Calculated properties

When Sc$_{6}$CoPt$_{5}$ (Cmmm, No. 65) is calculated with DFT (r2SCAN), the enthalpy of formation is -1.16 eV/atom.
We ran DFT (r2SCAN) on Y2Pd5Ga5 (Pmmm) and found that its width of the energy range where the principal components of Re ε differ in sign is 0.00 eV and its avg. Im ε$_{inter}$ for λ from 800 to 2500 nm is 40.
We ran DFT (r2SCAN) on Hf3ZrCu2 (P4mm) and found that its real permittivity ε′ at 633 nm is 1.8 and its Im(ε) at 633 nm is 19.
When half-Heusler VCoSb is calculated with DFT (r2SCAN), the V 3d orbital occupancy per atom is 3.9, the E$_{F}$-referenced center of mass of the occupied V 3d partial DOS is -2.11 eV, the Co 3d orbital occupancy per atom is 8.0, the E$_{F}$-referenced center of mass of the occupied Co 3d partial DOS is -2.53 eV, the Sb 5s orbital occupancy per atom is 1.6 and the E$_{F}$-referenced center of mass of the occupied Sb 5s partial DOS is -10.83 eV.
When LiBeP (P4/nmm) is calculated with DFT (r2SCAN), the ab-plane effective electron mass is 0.24 m_0 and the effective mass of electrons along the crystallographic c axis is 1.4 m_0.
When Ba6Y3Cu6Co3O22 (P2/m) is calculated with r²SCAN+U, the orbital-resolved DOS at E$_{F}$ for Ba 5d (eV⁻¹ per Ba atom) is 0.020, the orbital-resolved DOS at E$_{F}$ for Y 4d (eV⁻¹ per Y atom) is 0.002, the orbital-resolved DOS at E$_{F}$ for Cu 3d (eV⁻¹ per Cu atom) is 0.036, the orbital-resolved DOS at E$_{F}$ for Co 3d (eV⁻¹ per Co atom) is 0.40 and the orbital-resolved DOS at E$_{F}$ for O 2p (eV⁻¹ per O atom) is 0.092.
When TlIrBr6 (C2/m) is calculated with hybrid DFT (HSE06), the calculated lowest direct bandgap is 1.72 eV, the calculated band gap with SOC is 1.48 eV and the calculated lowest direct bandgap including spin-orbit interaction is 1.64 eV.
When ordered ScAs$_{0.2}$P$_{0.8}$ (I4/m, No. 87) is calculated with DFT (r2SCAN), the avg. Im ε$_{inter}$ for λ from 800 to 2500 nm is 7.9.
We ran DFT (r2SCAN) on monoclinic BaCuIrO6 (C2) and found that its hole effective mass along [100] is 13 m_0, its hole effective mass along the b axis is 26 m_0 and its effective hole mass along the ab-plane normal is 28 m_0.
We ran DFT (r2SCAN) on Pd$_{2}$CuAs (Fm$\bar{3}$m, No. 225) and found that its real permittivity ε′ at 633 nm is 8.5 and its Im(ε) at 633 nm is 11.
When LaMgMnSi$_{2}$ (I$\bar{4}$m2, No. 119) is calculated with DFT (r2SCAN), the absorption cross section per unit volume of a small sphere in water from 400 to 700 nm is 14 μm²/μm³ and the absorption cross section per unit volume of a small sphere in water from 700 to 1350 nm is 5.8 μm²/μm³.
We ran r²SCAN+rVV10 on NbVTe$_{4}$ (P2/m, No. 10) and found that its magnetic moment per atom is 0.00 μ_B/atom.